Simulation summary

Hg3SiS2F6 (#164) by rev-vdW-DF2 -> average volume per atom 17.7 Å^3/atom
C14H8S6 (#14), at 2 GPa by DD-RSH-CAM -> calculated bandgap 2.13 eV